Computed values

With one-shot HSE06 on r2SCAN+rVV10 orbitals and geometries, we obtain for a free-standing (110) film of 10 cation layers cut from rock salt (Fm-3m) MgO (2×2 cell, with 5 HF taken up on each face per 50 Å² cell) (remark: not checked against measurements; some molecules are loosely bound and turn easily; sensitive to the arrangement of H; the k-mesh can miss a band edge) an ionisation potential averaged over the two faces of 8.64 eV, a depth of the conduction band minimum below the vacuum level, averaged over both faces of 1.89 eV and a theoretical energy gap (counting any surface states) of 6.74 eV. Calculations on an O atom (bonded to 4 In at 2.06 to 2.28 Å) in amorphous mixed oxide of indium, gallium and zinc in the atomic proportions 4:1:1 (defect-free, quenched sample 2) with HSE06 on r2SCAN geometries (remark: such values missed their lab check; a learned potential made the glass; the sign means little, as η is near 1) yield a ¹⁷O quadrupole coupling constant (C_Q) of 2.56 MHz. Calculations on Li solute atom at an Ru lattice site near the I2 SF on (0001) of Ru (P63/mmc) with r2SCAN yield a QTAIM charge of Li in the site adjacent to the fault plane of 0.84 e, a d_min(Li–X) at the site nearest the fault plane, X = any neighboring atom of 2.7 Å, a lithium Bader net charge away from the fault (bulk-like site) of 0.83 e, a Li nearest-neighbour distance far from the fault plane of 2.653 Å and a ΔV_rel at a site remote from the fault plane of -1.2 Å3. Calculations on dissolved Ta in Ti5Si3 (P63/mcm) (rich limits set by the pure elements or spontaneous vacancies, ignoring other compounds) with r2SCAN (remark: not checked against measurements) yield a Q_int (equilibrium, Ti-rich, from the most stable site) of 3.93 eV and a Q_int (equilibrium, Si-rich, from the most stable site) of 5.23 eV. With HSE06 on r2SCAN geometries, we obtain for an In atom (bonded to 6 O at 2.08 to 2.58 Å) in In-Ga-O in the amorphous phase (In:Ga at. ratio 3:1) (defect-free, quenched sample 2) (remark: such values missed their lab check, which had only other elements; a learned potential made the glass; the sign means little, as η is near 1) a C_Q(¹¹⁵In) of -313 MHz. Calculations on a free-standing (010) film of 6 cation layers cut from monoclinic (P21/c) ZrO2 (at -1.5% biaxial strain, bare) with one-shot HSE06 on r2SCAN+rVV10 orbitals and geometries (remark: not checked against measurements; the k-mesh can miss a band edge) yield an EA (bulk band edge, mean of both faces) of 3.53 eV. With transition-state theory on CCSD(T)//PBE0-D3(BJ), we obtain for the gas-phase reaction GaH2Cl → GaH + HCl (remark: not checked against measurements) a lg(k∞/s⁻¹) at T = 200 °C of -11.0, a lg(k∞/s⁻¹) at T = 300 °C of -6.7 and a lg(k∞/s⁻¹) at T = 400 °C of -3.6. Calculations on a vacuum-separated HfO2 (101) slab containing 6 cation planes and constructed from the tetragonal structure (space group P42/nmc) (indexed on a 3.6 × 3.6 × 5.2 Å cell, bare) with r2SCAN+rVV10 (remark: not checked against measurements; the k-mesh can miss a band edge) yield an ionisation potential averaged over the two faces of 7.16 eV, a depth of the conduction band minimum below the vacuum level, averaged over both faces of 2.40 eV and a theoretical energy gap (counting any surface states) of 4.76 eV.